Fm-3m CaF2(110) on I4mm BaSrTi2O6(110) [perovskite (100)], fit 2 was studied in r2SCAN+rVV10, where its ideal work of separation (W_sep) equals 1.04 J m⁻², its minimum atom–atom distance between film and substrate equals 2.00 angstrom and its dipole potential step across the interface equals -1.43 eV. Fm-3m BaF2(111) on F-43m CdS(111)A, fit 2 was studied in r2SCAN+rVV10, where its ideal work of separation (W_sep) equals 0.609 J m⁻², its minimum atom–atom distance between film and substrate equals 2.37 angstrom and its dipole potential step across the interface equals -0.358 eV. bct In(001) on top of trigonal CaSb2O6(10-12) was studied in r2SCAN+rVV10 (remark: this method failed a lab check: work of separation), where its ideal work of separation (W_sep) equals 1.23 J m⁻². P63/mmc Sr(10-10) on Fdd2 Y3Ge5(010), fit 2 was studied in r2SCAN+rVV10, where its ideal work of separation (W_sep) equals 1.57 J m⁻², its minimum atom–atom distance between film and substrate equals 3.04 angstrom and its Φ(film) − Φ(substrate) equals -1.38 eV. tetragonal Sr3SiO5(101) on top of rhombohedral Bi2Se3(0001) was studied in r2SCAN+rVV10, where its ideal work of separation (W_sep) equals 0.730 J m⁻², its minimum atom–atom distance between film and substrate equals 2.05 angstrom and its dipole potential step across the interface equals -1.33 eV. Within r2SCAN+rVV10, P63/mmc Ru(10-11) on Pmc21 ScAlN2(110) [wurtzite (10-10)] (remark: this method failed a lab check: work of separation) is found to have an ideal work of separation (W_sep) of 2.92 J m⁻². Within r2SCAN+rVV10, rhombohedral CdCl2(0001) on top of hexagonal MoSe2(0001) is found to have an ideal work of separation (W_sep) of 0.227 J m⁻², a minimum atom–atom distance between film and substrate of 3.56 angstrom and a dipole potential step across the interface of -0.0417 eV. Within r2SCAN+rVV10, bilayer CdPSe3 (remark: this method failed a lab check: work of separation) is found to have a work of adhesion (Wad) of 0.250 J m⁻². Within r2SCAN+rVV10, cubic Laves phase YPt2(110) on top of β-Li3Sb(110), lattice match 2 (remark: this method failed a lab check: work of separation) is found to have an ideal work of separation (W_sep) of 1.92 J m⁻². rhombohedral ScCl3(0001) on top of cubic BaS(100) was studied in r2SCAN+rVV10, where its ideal work of separation (W_sep) equals 0.252 J m⁻², its minimum atom–atom distance between film and substrate equals 3.60 angstrom and its dipole potential step across the interface equals 0.203 eV. Within r2SCAN+rVV10, the HfO2(001) (tetragonal zirconia type)–Cu3Au(111) interface (remark: this method failed a lab check: a work of adhesion's change between two substrates) is found to have a separation work of 0.790 J m⁻², a work of adhesion Wad (at most 2γ_metal) of 0.788 J m⁻² and a contact angle θ of 121 degrees. Within r2SCAN+rVV10, the TaN(10−11) (ε-TaN type)–Ni(111) interface is found to have a separation work of 3.62 J m⁻², a work of adhesion Wad (at most 2γ_metal) of 3.62 J m⁻², a contact angle θ of 62.4 degrees and a film–substrate separation of 1.49 angstrom. the Zr-terminated orthorhombic perovskite-type CaZrO3(010)–Pt(001) interface was studied in r2SCAN+rVV10 (remark: this method failed a lab check: a work of adhesion's change between two substrates), where its separation work equals 1.88 J m⁻², its work of adhesion Wad (at most 2γ_metal) equals 1.88 J m⁻² and its contact angle θ equals 104 degrees. tetragonal SmSF(001) on top of orthorhombic ScAlN2(010) [wurtzite (10-10)] was studied in r2SCAN+rVV10, where its ideal work of separation (W_sep) equals 1.06 J m⁻², its minimum atom–atom distance between film and substrate equals 2.32 angstrom and its dipole potential step across the interface equals 2.23 eV. Within r2SCAN+rVV10, tetragonal Rb2HgO2(001) on top of cubic CdTe(100) is found to have an ideal work of separation (W_sep) of 0.354 J m⁻², a minimum atom–atom distance between film and substrate of 2.13 angstrom and a dipole potential step across the interface of -1.89 eV. Within r2SCAN+rVV10, cubic BaS(100) on top of orthorhombic Ba5Sb4(100), lattice match 2 is found to have an ideal work of separation (W_sep) of 0.452 J m⁻², a minimum atom–atom distance between film and substrate of 3.26 angstrom and a dipole potential step across the interface of -1.44 eV.